Computed values

When CaGeN₂ (#33) is calculated with r²SCAN, the electrons per atom (filled shells, Ge 4s) is 1.0, the band centre from the valence band top (filled shells, Ge 4s) is -10.11 eV, the electrons per atom (filled shells, Ge 4p) is 1.3, the band centre from the valence band top (filled shells, Ge 4p) is -3.58 eV, the electrons per atom (filled shells, N 2p) is 4.5 and the band centre from the valence band top (filled shells, N 2p) is -1.84 eV.

We ran r²SCAN+U on InVCl₂F (#123) and found that its quadrupole coupling size (V) is 7.85 MHz, its highest NQR line (V) is 1.68 MHz, its field gradient Vzz (Cl) is 7.30 ×10²¹ V/m², its field gradient's asymmetry (Cl) is 0.35, its quadrupole coupling size (Cl) is 14.4 MHz and its highest NQR line (Cl) is 7.36 MHz.

We ran r²SCAN on FeCoP (#189) and found that its mean interband ε2 from 800 to 2500 nm is 32.

We ran HSE06 on Li2CoF4 (C2/m) and found that its calculated band gap is 4.93 eV.

When Ca2Ni4GeSb3 (P-4m2) is calculated with r²SCAN, the colour CIELAB (L*) is 72, the colour CIELAB (a*) is 2, the colour CIELAB (b*) is 14 and the colour CIELAB (C*) is 15.

When K₃La₂PmTe₆ (#12) is calculated with r²SCAN+rVV10, the nearest neighbours (Pm–Te) is 3.18 Å, the nearest neighbours (La–Te) is 3.23 Å and the nearest neighbours (K–Te) is 3.50 Å.

We ran r²SCAN on La₅Au (#8) and found that its states at the Fermi level is 1.05 per eV per atom.

When K₅TcO₄F₂ (#38) is calculated with r²SCAN, the nearest neighbours (Tc–O) is 1.83 Å, the nearest neighbours (K–O) is 2.58 Å and the nearest neighbours (K–F) is 2.59 Å.

We ran r²SCAN+rVV10 on BaSrTeS (R3m) and found that its bulk over shear modulus is 1.67, its longitudinal sound speed is 4.00 km/s, its transverse sound speed is 2.31 km/s, its mean sound speed is 2.56 km/s, its Debye temperature is 234 K and its minimum lattice thermal conductivity is 0.45 W/(m K).

We ran r²SCAN on Hf2ZnC (R-3m) and found that its interband ε2 (3 eV) is 15 and its interband ε2 (5 eV) is 7.3.

We ran r²SCAN+rVV10 on Bi₃Se₄ (#65) and found that its electrons per atom (filled shells, Bi 6s) is 2.0, its band centre from the Fermi level (filled shells, Bi 6s) is -11.39 eV, its electrons per atom (filled shells, Bi 6p) is 2.4, its electrons per atom (filled shells, Se 4p) is 4.5 and its band centre from the Fermi level (filled shells, Se 4p) is -3.47 eV.

When Au₈In₃Ga₂ (#12) is calculated with r²SCAN, the width of hyperbolic range is 0.00 eV and the mean interband ε2 from 800 to 2500 nm is 64.

When CaLaAg₄Si₄ (#123) is calculated with r²SCAN, the electrons per atom (filled shells, La 5d) is 2.3, the band centre from the Fermi level (filled shells, La 5d) is -2.60 eV, the electrons per atom (filled shells, La 4f) is 0.2, the band centre from the Fermi level (filled shells, La 4f) is -1.90 eV, the electrons per atom (filled shells, Ag 4d) is 9.7 and the band centre from the Fermi level (filled shells, Ag 4d) is -5.43 eV.

We ran r²SCAN on IrPd₃In₄ (#123) and found that its states at Fermi level with spin-orbit coupling is 0.29 per eV per atom.

We ran r²SCAN on LaCuAl₆ (#123) and found that its unscreened plasma energy of free electrons is 3.84 eV, its least unscreened plasma energy over polarisations is 3.25 eV, its lowest plasmon is 14.42 eV, its sunlight absorbed by an opaque piece is 38 %, its daylight through a 10 nm film is 15 % and its width of hyperbolic range is 0.00 eV.

When Na2ZrGeO5 (P21/c) is calculated with r²SCAN, the mean Bader basin volume (Na) is 8.8 Å³, the mean Bader basin volume (Zr) is 10.1 Å³, the mean Bader basin volume (Ge) is 8.1 Å³ and the mean Bader basin volume (O) is 16.6 Å³.